Simulation summary

Formula & Space group & Case & Method & Remark & Film thickness (nucleus to nucleus) [angstrom] & Shortest interatomic distance d$_{min}$ [angstrom] \\
\hline
tetragonal VMo$_{2}$O$_{6}$ (001) & P4$_{2}$/mnm & 16.6 Å thick film & DFT (r2SCAN) & doubtful: the cell's symmetry or starting geometry may have kept it from a lower structure & 15.71 & 1.857 \\